diamond cubic Si (space group Fd-3m), C on Si's site next to Sb on Si's site, charge 0, spin 1/2, about C3v symmetry, nucleus: Si with 3 Si at 2.34 Å and 1 Sb at 2.57 Å, 4.32 Å from the atom with the most spin, mean of 3 alike by HSE -> atomic spin population (Voronoi partitioning) 0.048 electrons, site-projected net spin of s character (PAW sphere) 0.001 electrons, integrated p spin density inside the atomic PAW sphere 0.011 electrons, Nd↑ − Nd↓ in the atom's PAW sphere 0.002 electrons